Computed values

BEEF-vdW gives Li8Cu in I4/mmm, No. 139 (-1% (100) biaxial strain) a DOS near EF (about ±0.2 eV) of 0.457 states/eV per atom.
DFT (LDA) gives Sc4PTeSeS in P2/m a DOS near EF (about ±0.2 eV) of 0.471 states/eV per atom.
DFT (r2SCAN) gives Sr2IrO4 in I4/mmm (remark: doubtful: the cells may be in different spin or electronic states, so their differences needn't come from the stated change) a DOS near EF (about ±0.2 eV) of 0.310 states/eV per atom, a VRH shear modulus G of 68.12 GPa, a Hill-averaged Young's modulus of 177.3 GPa, an elastic stiffness c11 of 272.3 GPa and an elastic stiffness c12 of 125.0 GPa.
rSCAN predicts that WPt5 in P4/mmm, No. 123 has a DOS near EF (about ±0.2 eV) of 1.144 states/eV per atom.